Simulation summary

Formula & Space group & System & Method & Result \\
\hline
Rb3Ni2F9 & P6_3/mmc & - & PBE+U & unit cell dimension a 6.064 Å; lattice parameter c 14.71 Å \\
CoPt3Al12 & P4/mmm & - & DFT (r2SCAN) & average volume per atom 14.4 Å³ per atom \\
ScNbO4 & Cmmm & -1.6% uniaxial strain along [100] & HLE16 & hole effective mass mh* harmonically averaged over directions 2.620 m₀ \\
Fe2Co & P-3m1 & +2.4% biaxial strain in the (0001) plane & PBEsol+SOC & near-Fermi-level density of states (DOS, window half-width ≈ 0.2 eV) 0.687 states/eV per atom; largest on-site spin moment 2.542 μB; magnitude of the largest atomic orbital magnetic moment 0.085 μB \\